Relaxed structures from a DFT study of one Nb atom on free-standing monolayer 1H-MoS2 with Re in place of one Mo

They can include metastable forms and reference structures, such as a clean host or a free molecule. Learned potentials proposed many of the starting structures, and made any amorphous part.

A slab (Mo26NbReS54, net moment 2 μB), relaxed in r2SCAN+rVV10:
82
Lattice="14.2758 8.2421 0 -14.2758 8.2421 0 0 0 17" pbc="T T F"
S -0.001 2.27 6.732
S -12.313 7.108 6.733
S 12.311 7.108 6.733
S -3.185 1.838 7.031
S 3.182 1.838 7.031
S -7.901 4.561 7.037
S -4.758 4.587 7.037
S 4.756 4.587 7.037
S 7.899 4.561 7.037
S -1.617 4.671 7.033
S 1.615 4.671 7.033
S -9.425 7.307 7.033
S -6.322 7.317 7.045
S 6.32 7.317 7.045
S 9.423 7.307 7.033
S -3.177 7.352 7.046
S -0.001 7.362 7.038
S 3.175 7.352 7.045
S -7.926 10.068 7.037
S -4.78 10.058 7.045
S -1.595 10.071 7.037
S 1.593 10.071 7.037
S 4.778 10.058 7.045
S 7.924 10.068 7.037
S -3.238 12.75 7.032
S 3.236 12.75 7.032
S -0.001 12.807 7.031
Nb -0.001 0.002 7.274
Mo -1.59 2.82 8.549
Mo 1.588 2.82 8.549
Mo -11.041 8.209 8.549
Mo 11.039 8.209 8.549
Mo -1.648 13.697 8.549
Mo 1.646 13.697 8.549
Mo -4.762 2.749 8.584
Mo 4.76 2.749 8.584
Mo -9.476 5.471 8.591
Mo -6.333 5.487 8.604
Mo -3.185 5.529 8.6
Mo -0.001 5.544 8.592
Mo 3.183 5.529 8.6
Mo 6.331 5.487 8.603
Mo 9.474 5.471 8.591
Mo -7.897 8.235 8.6
Mo -4.76 8.242 8.61
Mo 4.758 8.242 8.61
Mo 7.895 8.235 8.6
Mo -1.587 8.257 8.604
Mo 1.585 8.257 8.603
Mo -6.359 10.983 8.603
Mo -3.197 10.962 8.6
Mo -0.001 10.986 8.584
Mo 3.195 10.962 8.6
Mo 6.357 10.983 8.603
Re -0.001 0.002 9.561
S -3.163 1.825 10.091
S 3.16 1.825 10.09
S -1.603 4.622 10.137
S 1.601 4.622 10.137
S -9.474 7.319 10.137
S 9.472 7.319 10.137
S -3.202 12.786 10.137
S -0.001 12.833 10.09
S 3.2 12.786 10.137
S -7.912 4.568 10.164
S -4.752 4.571 10.156
S 4.75 4.571 10.155
S 7.91 4.568 10.164
S -6.332 7.315 10.168
S -3.171 7.344 10.168
S -0.001 7.349 10.164
S 3.169 7.344 10.168
S 6.33 7.315 10.167
S -7.943 10.071 10.155
S -4.776 10.068 10.168
S -1.584 10.084 10.155
S 1.583 10.084 10.155
S 4.774 10.067 10.167
S 7.941 10.071 10.155
S -0.001 2.123 10.268
S -12.44 7.181 10.267
S 12.438 7.181 10.267

A slab (Mo26NbReS54, net moment 2 μB), relaxed in r2SCAN+rVV10:
82
Lattice="14.2758 8.2421 0 -14.2758 8.2421 0 0 0 17" pbc="T T F"
S 9.407 7.259 6.245
S 1.734 15.469 6.244
S -3.243 1.955 6.278
S -7.923 4.584 6.296
S -4.78 4.613 6.308
S -1.606 4.604 6.307
S 1.579 4.559 6.296
S 4.744 4.577 6.283
S -9.423 7.3 6.274
S -6.307 7.347 6.294
S -0.016 7.332 6.316
S 3.13 7.328 6.289
S 6.265 7.31 6.264
S -3.162 7.354 6.312
S -11.082 10.062 6.296
S -7.904 10.091 6.295
S -4.729 10.114 6.333
S 1.561 10.099 6.339
S 4.725 10.083 6.302
S 7.889 10.088 6.3
S -6.325 12.83 6.337
S -0.037 1.854 6.36
S -1.579 10.119 6.371
S 3.163 12.816 6.358
S -3.078 12.913 6.506
S -0.072 12.907 6.521
S 12.754 7.444 6.966
Mo 3.158 5.494 7.845
Mo 6.308 5.499 7.849
Mo -10.972 8.186 7.844
Mo 4.716 8.236 7.845
Mo 7.818 8.219 7.828
Mo -7.886 8.252 7.849
Mo 10.742 8.422 7.815
Mo -9.504 10.994 7.844
Mo 1.598 2.748 7.863
Mo -4.812 2.795 7.874
Mo -1.683 2.836 7.901
Mo -9.474 5.495 7.868
Mo -6.347 5.521 7.86
Mo -3.182 5.525 7.872
Mo -0.006 5.488 7.867
Mo 9.482 5.516 7.938
Mo -1.587 8.249 7.888
Mo 1.572 8.239 7.87
Re -13.787 8.32 7.852
Mo -4.745 8.26 7.87
Mo -6.347 10.997 7.878
Mo -3.185 10.994 7.939
Mo 0.025 10.986 7.947
Mo 3.173 10.979 7.891
Mo 6.318 10.997 7.854
Mo 1.651 13.76 7.961
Mo -1.58 13.681 8.264
S -7.912 4.577 9.421
S -4.786 4.622 9.427
S -1.602 4.637 9.449
S 1.597 4.574 9.413
S 4.738 4.577 9.403
S 7.867 4.584 9.441
S -9.421 7.319 9.428
S -6.326 7.344 9.421
S -3.178 7.342 9.437
S 0.001 7.314 9.429
S 3.154 7.314 9.412
S 6.273 7.319 9.41
S 9.375 7.375 9.448
Nb 12.724 8.234 9.383
S -11.055 10.061 9.394
S -7.933 10.081 9.414
S 4.756 10.057 9.421
S 7.868 10.065 9.396
S -3.229 1.908 9.525
S -0.025 1.88 9.473
S -12.495 7.347 9.508
S -1.584 10.049 9.479
S 1.616 10.036 9.463
S -4.789 10.06 9.454
S 3.249 12.805 9.461
S -3.318 12.73 9.566
S 0.142 12.723 9.579
S -1.61 14.706 10.756

A slab (Mo26NbReS54, net moment 2 μB), relaxed in r2SCAN+rVV10:
82
Lattice="14.2758 8.2421 0 -14.2758 8.2421 0 0 0 17" pbc="T T F"
S -3.178 2.395 6.44
S -1.536 4.902 6.646
S -1.298 15.28 6.599
S -0.036 1.694 6.741
S 1.598 4.588 6.742
S 4.76 4.54 6.835
S -4.805 4.725 6.801
S -3.176 7.462 6.808
S 0.04 7.473 6.806
S -11.077 9.994 6.768
S -7.93 10.037 6.832
S 1.727 15.435 6.787
S 7.949 4.603 6.948
S -9.473 7.238 6.875
S -6.351 7.337 6.862
S 3.179 7.34 6.862
S 6.314 7.259 6.925
S -4.755 10.108 6.872
S -1.568 10.148 6.891
S 1.645 10.117 6.914
S 6.374 12.722 6.941
S 0.047 12.751 6.917
S 3.237 12.758 6.929
S 7.972 9.918 7.033
S 4.834 10.053 6.972
S -3.228 12.843 6.958
S 9.664 7.467 7.401
Nb 11.886 8.824 7.67
Mo -1.512 3.093 8.144
Mo 1.579 2.702 8.252
Mo -3.146 5.626 8.324
Mo 0.032 5.608 8.296
Re 0.16 16.293 8.28
Mo -4.661 2.916 8.351
Mo -6.337 5.519 8.434
Mo 3.144 5.455 8.358
Mo -11.087 8.182 8.386
Mo -7.933 8.224 8.415
Mo -4.76 8.276 8.41
Mo -1.572 8.302 8.397
Mo 1.602 8.272 8.423
Mo -9.546 10.933 8.365
Mo -6.383 10.947 8.423
Mo -1.578 13.668 8.435
Mo 6.27 5.425 8.475
Mo 4.726 8.183 8.482
Mo 6.432 10.925 8.533
Mo -3.175 10.995 8.468
Mo 0.038 10.987 8.484
Mo 3.223 10.966 8.509
Mo 1.642 13.704 8.456
Mo 4.803 13.686 8.482
Mo -4.803 13.637 8.632
Mo 7.713 8.034 8.669
Mo 10.224 8.499 9.471
S -0.051 1.779 9.681
S -2.956 2.25 9.844
S 1.534 4.518 9.845
S 12.588 7.432 9.837
S 3.1 1.814 9.886
S -4.691 4.679 9.94
S -1.52 4.739 9.86
S -3.157 7.376 9.943
S 0.01 7.353 9.936
S 4.652 4.482 9.955
S -7.861 4.551 10.043
S 3.104 7.249 9.975
S -9.509 7.316 9.984
S -6.338 7.348 9.98
S -7.988 10.037 9.961
S -4.782 10.061 9.993
S -1.577 10.067 10.011
S 1.615 10.054 10.04
S -6.464 12.656 10.047
S 0.016 12.831 10.028
S 3.21 12.804 10.048
S 1.604 15.553 9.981
S 6.109 7.169 10.137
S 4.808 10.021 10.062
S 8.219 9.963 10.076
S -3.122 12.772 10.072
S 9.03 6.87 10.56

A slab (Mo26NbReS54, net moment 2 μB), relaxed in r2SCAN+rVV10:
82
Lattice="14.2758 8.2421 0 -14.2758 8.2421 0 0 0 17" pbc="T T F"
S -3.366 2.541 6.588
S -1.039 15.095 6.623
S -0.142 1.698 6.904
S 1.792 15.435 6.942
S 1.559 4.579 7.005
S -1.605 4.77 6.997
Nb 11.87 8.692 6.988
S -11.102 10.054 6.995
S 4.762 4.583 7.059
S 7.946 4.598 7.12
S -4.858 4.754 7.106
S -9.458 7.295 7.077
S 3.168 7.316 7.093
S 6.361 7.331 7.129
S -6.353 7.379 7.118
S -3.195 7.408 7.102
S -0.002 7.369 7.097
S 1.615 10.033 7.126
S 4.765 10.046 7.125
S -7.931 10.08 7.075
S -4.761 10.096 7.115
S -1.579 10.07 7.128
S 7.895 10.062 7.123
S 0.087 12.65 7.1
S 3.234 12.743 7.094
S -3.183 12.809 7.1
S 6.348 12.817 7.123
S 9.678 7.434 7.285
Mo -1.737 2.892 8.421
Re 0.167 16.273 8.383
Mo 1.516 2.699 8.487
Mo 4.725 2.74 8.594
Mo -4.801 2.865 8.587
Mo -0.007 5.505 8.599
Mo 3.145 5.456 8.604
Mo -3.193 5.581 8.634
Mo -11.083 8.213 8.571
Mo -1.519 13.666 8.574
Mo 1.654 13.683 8.612
Mo 6.328 5.485 8.656
Mo -6.391 5.568 8.692
Mo 1.594 8.215 8.671
Mo 4.745 8.209 8.671
Mo 7.908 8.239 8.726
Mo -7.942 8.269 8.656
Mo -4.77 8.283 8.683
Mo -1.595 8.252 8.677
Mo 0.037 10.925 8.698
Mo -6.368 10.995 8.655
Mo -3.167 10.997 8.673
Mo 3.19 10.951 8.688
Mo 6.335 10.986 8.681
Mo -4.748 13.714 8.707
Mo 4.767 13.721 8.664
Mo 10.945 8.299 9.14
S -0.14 1.706 9.884
S 3.076 1.828 10.095
S 1.54 4.47 10.109
S -1.593 4.584 10.136
S -1.425 15.55 10.082
S 1.598 15.554 10.112
S -3.201 2.086 10.211
S 4.713 4.545 10.173
S -4.786 4.65 10.196
S -9.541 7.343 10.189
S -0.002 7.289 10.207
S 3.157 7.252 10.207
S 6.299 7.296 10.242
S -6.372 7.389 10.247
S -3.184 7.356 10.237
S 4.767 10.037 10.24
S -7.989 10.1 10.195
S -4.776 10.111 10.23
S -1.591 10.066 10.246
S 7.946 10.114 10.215
S -6.377 12.793 10.221
S -3.112 12.834 10.208
S 0.034 12.8 10.188
S 3.187 12.802 10.223
S 6.328 12.826 10.243
S 1.614 10.024 10.257
S 9.311 7.176 10.412

A slab (Mo26NbReS54, net moment 2 μB), relaxed in r2SCAN+rVV10:
82
Lattice="14.2758 8.2421 0 -14.2758 8.2421 0 0 0 17" pbc="T T F"
S -3.187 1.914 5.779
S 0.002 1.897 5.792
S 3.165 1.859 5.844
S 7.917 4.577 5.85
S -9.515 7.336 5.85
S 9.46 7.29 5.768
S 12.716 7.377 5.787
S 7.925 10.101 5.846
S 1.613 15.532 5.778
S -7.932 4.596 5.865
S -4.773 4.598 5.871
S -1.593 4.615 5.86
S 1.584 4.594 5.872
S 4.745 4.595 5.864
S -6.346 7.348 5.876
S -0.008 7.349 5.882
S 3.158 7.342 5.877
S 6.323 7.335 5.85
S -3.179 7.351 5.882
S -7.937 10.086 5.864
S -4.752 10.1 5.875
S -1.591 10.097 5.877
S 1.569 10.093 5.876
S 4.751 10.083 5.866
S -0.024 12.848 5.857
S 3.174 12.817 5.851
S -3.146 12.862 5.859
Re 0.05 0.053 7.249
Mo 11.059 8.282 7.243
Mo 1.575 2.744 7.409
Mo -1.595 2.753 7.373
Mo 4.748 2.76 7.416
Mo -9.527 5.507 7.412
Mo -6.353 5.512 7.43
Mo -3.181 5.507 7.428
Mo -0.006 5.506 7.429
Mo 3.165 5.506 7.431
Mo 6.34 5.505 7.411
Mo 9.518 5.505 7.386
Mo -11.125 8.252 7.376
Mo -7.946 8.257 7.422
Mo -4.763 8.268 7.435
Mo -1.593 8.266 7.439
Mo 1.577 8.262 7.437
Mo 4.755 8.253 7.423
Mo 7.931 8.252 7.377
Mo -6.352 11.006 7.42
Mo -3.164 11.034 7.423
Mo -0.016 11.026 7.427
Mo 3.166 11.003 7.422
Mo 6.342 11.003 7.416
Mo 9.514 10.99 7.407
Mo 1.572 13.736 7.389
Mo -1.578 13.855 7.407
S 9.574 7.341 8.9
S 1.497 15.587 8.888
S -0.067 1.748 8.955
S 3.161 1.825 8.957
S -7.945 4.592 8.977
S -4.765 4.576 8.976
S -1.593 4.566 8.963
S 1.578 4.572 8.977
S 4.759 4.59 8.978
S 7.938 4.601 8.961
S -9.556 7.343 8.961
S -6.358 7.348 8.985
S -3.181 7.342 8.99
S -0.007 7.34 8.992
S 3.171 7.342 8.987
S 6.365 7.341 8.962
S 11.153 10.005 8.97
S -7.942 10.089 8.976
S -4.755 10.116 8.983
S -1.594 10.114 8.989
S 1.574 10.108 8.987
S 4.757 10.087 8.977
S 7.93 10.068 8.956
S 3.155 12.842 8.964
S -3.144 12.916 8.963
S -0.033 12.904 8.972
Nb 12.682 7.969 9.387
S -1.633 15.061 11.232

A slab (Mo26NbReS54, net moment 2 μB), relaxed in r2SCAN+rVV10:
82
Lattice="14.2758 8.2421 0 -14.2758 8.2421 0 0 0 17" pbc="T T F"
S -0.251 2.445 6.647
S 1.977 15.07 6.648
S 2.941 1.713 6.76
S 4.697 4.569 6.889
S 7.92 4.589 6.926
S 1.519 4.76 6.891
S -9.408 7.202 6.891
S -7.985 10.05 6.889
Re 0.796 0.476 7.011
S -4.803 4.584 7.018
S -1.729 4.734 7.008
S -6.347 7.303 6.968
S 6.325 7.315 6.953
S -3.228 7.373 7.002
S -0.065 7.394 6.991
S 3.137 7.361 6.968
S 9.55 7.353 7.002
S 4.757 10.027 7.002
S -4.792 10.087 6.953
S -1.626 10.084 6.998
S 1.555 10.057 7.018
S 7.906 10.058 6.999
S 11.037 10.098 7.021
S 3.221 12.644 7.009
S -0.026 12.776 7.021
S 6.356 12.756 6.991
S -3.147 12.861 7.002
S 12.959 7.498 7.181
Mo 1.414 2.914 8.345
Mo -11.059 8.035 8.345
Mo 4.646 2.699 8.389
Mo -1.726 2.889 8.547
Mo 3.132 5.505 8.478
Mo 6.3 5.461 8.468
Mo 9.494 5.498 8.52
Mo -0.064 5.575 8.533
Mo -7.956 8.227 8.478
Mo 4.746 8.204 8.536
Mo 7.901 8.216 8.533
Mo -4.812 8.275 8.536
Mo -6.411 10.992 8.468
Mo -3.224 11.001 8.533
Mo 1.625 13.569 8.548
Mo 4.782 13.666 8.533
Mo -6.382 5.486 8.558
Mo -3.26 5.573 8.586
Mo 1.546 8.238 8.557
Mo -1.645 8.275 8.567
Mo 11.09 8.287 8.603
Mo 3.182 10.899 8.586
Mo 6.33 10.946 8.568
Mo -0.042 10.963 8.577
Mo 9.459 10.991 8.577
Mo -1.568 13.727 8.603
Nb 14.242 8.239 9.159
S 3.011 1.755 9.833
S 4.696 4.487 9.986
S 1.554 4.612 10.034
S 7.872 4.561 10.037
S -9.519 7.307 10.035
S -8.056 10.09 9.986
S -3.231 1.877 10.135
S -4.823 4.594 10.136
S -1.665 4.691 10.124
S 3.152 7.286 10.081
S 6.318 7.251 10.07
S 9.464 7.313 10.096
S -6.404 7.353 10.082
S -3.251 7.396 10.133
S -0.049 7.358 10.121
S 1.552 10.035 10.136
S 4.766 9.995 10.133
S 7.896 10.025 10.122
S -4.852 10.113 10.07
S -1.66 10.092 10.121
S 3.215 12.722 10.124
S -3.225 12.806 10.096
S -0.005 12.771 10.136
S 6.334 12.787 10.121
S -0.07 2.134 10.162
S 1.798 15.381 10.162
S 12.442 7.2 10.353
